1. clean monoclinic HfO2(-111) surface, one impact of a neutral 15 eV Ar atom, incident along the normal, aimed at a point 0.1 Å from the highest Hf atom, on a line that passes 1.69 Å from O at the top and 0.10 Å from Hf 0.9 Å below the top, slab at 0 K: r2SCAN molecular dynamics (remark: not checked against measurements; one trajectory, not a mean) outgoing kinetic energy of the scattered argon projectile 7.28 eV, final-to-initial energy ratio of scattered Ar 48.5 %, polar emission angle of reflected argon, measured from the target normal 16 degrees, change in flight direction of the Ar projectile on reflection 164 degrees